DFT results

compound	space group	method	B0 [GPa]
AgNi2Sc2	P4/mbm	r²SCAN	109
Ti3Te5	P-1	r²SCAN+rVV10	46